First-principles data

When the reaction SiH4(g) → SiH3* + H* (dissociative adsorption) at the two atoms of one dimer (bare Si and bare Si) on Br-terminated Si(001)-(2×1) except at the reaction site (surface cell area 2.36 nm²) is calculated with r²SCAN+rVV10 (remark: this method missed its lab check on barriers), the E_a from the adsorbed state is 0.21 eV, the transition-state energy relative to the separated reactants is -0.34 eV, the reverse barrier is 2.05 eV and the overall activation energy, largest rise from any state to a later one is 0.21 eV.
We ran r²SCAN+rVV10 on the reaction O-H* + SiMe3Cl → O-SiMe3* + HCl (first ligand exchange) on α-cristobalite SiO2(101) with 4.9 Q3 silanols (single Si-OH) per nm² (surface cell area 1.63 nm²) (remark: this method missed its lab check on barriers) and found that its E_a from the adsorbed state is 1.03 eV, its transition-state energy relative to the separated reactants is 0.46 eV, its E_b,rev referenced to the adsorbed products is 1.02 eV and its maximum uphill energy along the full pathway through desorption, from any state to any later one is 1.03 eV.